LAK on r2SCAN geometries predicts that an O atom (bonded to 1 In, 1 Ga and 1 Zn; 3.53 Å from the defect) at an O vacancy (charge 0; the missing O was bonded to 1 In and 2 Zn; nearest metals In at 1.7 Å, Zn at 1.7 Å, Zn at 2.9 Å, Ga at 3.1 Å and Ga at 3.3 Å) in low-density amorphous InGaZnO₄ (5.24 g/cm³) (remark: such values missed their lab check; a learned potential made the glass) has a quadrupole coupling C_Q of ¹⁷O of 5.03 MHz. ωB97M-V//r2SCAN+rVV10 predicts that the reaction [C2H3O2]* + Mo(NtBu)2(NMe2)2 → NMe2* + [C2H3O2]Mo(NtBu)2(NMe2) (Mo(NtBu)2(NMe2)2 = bis(tert-butylimido)bis(dimethylamido)molybdenum) at a full inhibitor layer of acetic acid (bound by AcOH + OH* → C2H3O2* + H2O; 3.4 per nm²), less one molecule per cell, on amorphous SiO2 with 4.1 OH per nm² (1.45 nm² cell) (remark: not checked against measurements; an unconfirmed saddle; one patch of a glass that a learned potential made; the slab has a lower form) has a transition-state energy (relative to the separated reactants) of -0.19 eV and an activation barrier (from the adsorbed state) of 0.87 eV. optB88-vdW//r2SCAN+rVV10 predicts that (cyclopentadienyl)tris(dimethylamido)hafnium adsorbed on a full inhibitor layer of butylamine (bound by BuNH2 + OH* → C4H10N* + H2O; 4.2 per nm²) on amorphous HfO₂ with 6.7 OH per 100 Å² of surface (slab cell with a surface area of 1.19 nm²) (remark: not checked against measurements; one patch of a glass that a learned potential made) has a molecular adsorption energy (negative if bound) of -1.12 eV.